DFT results

SnCdPbTe₃ [Cm, #8] by r2SCAN (remark: doubtful: it includes the strain energy of another functional's geometry) => formation enthalpy -0.37 eV atom⁻¹
CdAgAsS₃ [Cc, #9] by PBEsol => formation enthalpy -0.28 eV atom⁻¹
Pt₂TiZrSe₄Te₄, two-dimensional crystal by MACE-MPA-0 (machine-learned potential) => mixing energy relative to isostructural TiPtSe₂Te₂ and ZrPtSe₂Te₂ sheets 3.364 meV/atom
W₃ZrHf₂N₆ [P-6, #174], neutral W-on-Hf antisite (site 2 of 2), 36-atom cell by PBE => density of electronic states g(E) within roughly 0.4 eV on either side of the Fermi level 0.208 states/eV per atom